First-principles data

r²SCAN+D3(BJ) gives TiCdLiNaO4 (space group I-4) (biaxially strained by +3% in the (001) plane, cell otherwise fixed) a calculated band-gap energy of 3.25 eV.

optB88-vdW+U gives VNaK2O8 (space group I-42m) a cell volume per atom of 13.3 Å³/atom.

DFT-PBEsol predicts that ordered Ga0.5Al0.5BP2 (space group Pm) (biaxially strained by -2.4% in the (100) plane, cell otherwise fixed) has a wavenumber of the lowest-lying optical phonon at the Brillouin zone centre (negative if imaginary) of 54.35 cm⁻¹.

DFT-PBEsol predicts that HfZr2PbO8 (space group I-42m) has a cell volume per atom of 11.5 Å³/atom.